monoclinic Ba4CaZnSi8B4O28 (11-1) surface in #8 by r²SCAN → γ_surf 1.01 J m⁻²